{"compound": "Pt3Au", "space_group": "R-3m", "system": "neutral boron interstitial defect (B_i), 36-atom cell, Pt-rich growth conditions", "method": "DFT (r2SCAN)", "defect formation energy [eV]": -0.54}